First-principles data

At the r²SCAN+D3(BJ) level, Br(S) in CdI2-type SiS2 (1 of 36 replaced) shows a substitution energy of 0.75 eV. At the r²SCAN level, Li substituting for Ga in InGaZnO4 in R3m (1 in 7) shows a substitution energy of 3.75 eV. At the PET-MAD-S 1.6 (machine-learned potential) level, N(C) (next to 6 Hf) in Hf2Ti3Al2C3 in R3m, rhombohedral (1 of 12 replaced) shows a substitution energy of -1.89 eV. According to HSE, F(O) in Ba2ScAsO6 in Fm-3m, cubic (1 of 24 replaced) has a substitution energy of -0.12 eV. At the AM05 level, Sn(Mg) in Mg6Si2N in Fm-3m, cubic (1 of 48 replaced) (remark: doubtful: it includes the strain energy of another functional's geometry) shows a substitution energy of 0.84 eV. At the HSE level, O(N) (next to 1 Al, 2 Ga and 1 In) in ordered In0.125Ga0.625Al0.25N in C222, orthorhombic (1 of 16 replaced) (remark: doubtful: it includes the strain energy of another functional's geometry) shows a substitution energy of -0.75 eV. According to MACE-MPA-0 (machine-learned potential), P(Se) in ordered PbSe0.5Te0.5 in Pmm2, orthorhombic (1 of 8 replaced) has a substitution energy of 1.83 eV. According to BLYP, Sn substituting for Ga in Y2Zn4GaAl3 in P-4m2 (1 in 4) (remark: doubtful: it includes the strain energy of another functional's geometry) has a substitution energy of 0.76 eV.